{"compound": "Ta7N9(10-10)", "space_group": "P321", "method": "r2SCAN", "electron work function [eV]": 4.33}
{"compound": "HgInPSe", "space_group": "R3m", "method": "r²SCAN+rVV10", "crystal density [g/cm³]": 6.54, "decomposition energy ΔE_d (compound minus competing phases) [meV per atom]": 29, "cohesive energy [eV/atom]": 2.72}
{"compound": "Al2HfO5", "space_group": "Pbam", "method": "r2SCAN", "crystal density [g/cm³]": 6.77, "decomposition energy ΔE_d (compound minus competing phases) [meV per atom]": 77, "cohesive energy [eV/atom]": 6.88}
{"compound": "InNHF", "space_group": "Pmn2_1", "method": "HSE06+D3", "heat of formation [eV/atom]": -1.02}
{"compound": "pyrochlore yttrium digermanate", "space_group": "Fd-3m", "method": "r²SCAN+rVV10", "crystal density [g/cm³]": 5.97, "decomposition energy ΔE_d (compound minus competing phases) [meV per atom]": -60, "cohesive energy [eV/atom]": 6.27}
{"compound": "LiNi8Ga3O16(001)", "space_group": "P-4m2", "method": "r2SCAN", "adsorption energy of OH calculated with the r²SCAN functional [eV]": 0.97, "adsorption energy of OOH calculated with the r²SCAN functional [eV]": 3.76, "E_ads(OH) − E_ads(OOH) (r2SCAN) [eV]": -2.79}
{"compound": "Cu2B2O3I2", "space_group": "P321", "method": "r2SCAN", "crystal density [g/cm³]": 4.22, "cohesive energy [eV/atom]": 4.93}
{"compound": "strontium gallium tantalate (Sr2GaTaO6)", "space_group": "I4/m", "method": "r2SCAN", "crystal density [g/cm³]": 7.07, "decomposition energy ΔE_d (compound minus competing phases) [meV per atom]": -35, "cohesive energy [eV/atom]": 6.19}
{"compound": "Li3NbS4", "space_group": "P-43m", "method": "HSE06", "computed band gap [eV]": 3.80}
{"compound": "Sc3Rh4Al", "space_group": "R-3m", "method": "r2SCAN", "volume [A^3/atom]": 15.7}
{"compound": "B2AsP", "space_group": "Pna2_1", "method": "a fit to the RPA's screening (on r²SCAN's bands)", "inverse screening length [Å⁻¹]": 1.38}
{"compound": "PbLu3Bi8Sc4Te24", "space_group": "R3m", "method": "r²SCAN+rVV10", "net magnetization [μB per atom]": 0.00}
{"compound": "As3S4Cl", "space_group": "Pmn2_1", "method": "r2SCAN", "crystal density [g/cm³]": 2.84, "decomposition energy ΔE_d (compound minus competing phases) [meV per atom]": 8, "cohesive energy [eV/atom]": 2.99}
{"compound": "CsDySeS", "space_group": "P6_3mc", "method": "r²SCAN+rVV10", "compression modulus [GPa]": 45}
{"compound": "La12Cu11Sb16", "space_group": "P-4", "method": "r2SCAN", "heat of formation [eV/atom]": -0.97}
{"compound": "AgHg2BSe4", "space_group": "I-4", "method": "r²SCANh", "net magnetization [μB per atom]": 0.00}